* bare TiN(100), tricarbonyl(trimethylenemethane)ruthenium adsorbed on a full inhibitor layer of phenylphosphonic acid (bound by PhPO3H2 → PC6H6O3* + ½ H2; 4.5 per nm²), 1.78 nm² cell: rev-vdW-DF2//r2SCAN+rVV10 (remark: not checked against measurements; its electronic state is in doubt) E_ads of the molecule (negative = bound) -0.34 eV